According to r2SCAN+rVV10, Ba2Ca2Sb2S (I4/mmm) has a modulus of elasticity in shear of 25.8 GPa, a modulus of elasticity in tension of 63.4 GPa, a Poisson's coefficient ν of 0.23, a mass density of 4.28 g/cm³, a bulk modulus (K) of 39.0 GPa and a universal anisotropic index of 0.77.
At the r2SCAN level, Ca2CeF8 (C2/m) shows a r2SCAN band gap before spin-orbit correction of 2.13 eV.